Computed values

A Ga_Ge center in Mo₄AlGeC₂ in #187 (site fraction 1/4) was studied in DFT (r2SCAN), where its substitution energy equals -0.36 eV. Within vdW-DF-C09, the (110) Ca₂Ti₃O₈ surface in #12 (d_slab = 15.7 Å) (remark: doubtful: it includes the strain energy of another functional's geometry) is found to have a surface energy of 1.15 J/m2. Within MACE-MPA-0 (machine-learned potential), a Mo_Cu⁰ center in MoNiCu in #187 (36-atom cell, chemical potentials of the pure elements) is found to have a defect formation energy of 0.96 eV. Pd substituting for Pt in Ta5VPt2 in P-4m2 (1 in 8) was studied in DFT (r2SCAN), where its density of states within about 0.4 eV of the Fermi level equals 0.841 states/eV per atom, its spin polarisation near the Fermi level equals 11.80 %, its net spin moment of the cell equals 3.932 μB and its largest spin moment on one atom equals 1.255 μB. Within DFT (PBEsol), a Co_Mn center (site 2 of 3) in Mn₄CrO₈ in #12 (site fraction 1/8) (remark: not the ground state) is found to have a substitution energy of 1.35 eV. Ta substituting for Co in CoSn2 in I4/mcm (1 in 8) was studied in DFT (r2SCAN), where its density of states within about 0.4 eV of the Fermi level equals 0.516 states/eV per atom. Within hybrid DFT (HSE06), the (101) V₈Sn surface in #139 (d_slab = 11.5 Å) is found to have a work function of 3.60 eV. Within MS1, a Cd_Al⁰ center in sodalite-type Cd₄Al₆O₁₂S (simulation box of 46 atoms) is found to have a calculated widest gap near the Fermi level of 2.388 eV and a calculated gap between filled and empty levels of 0.418 eV.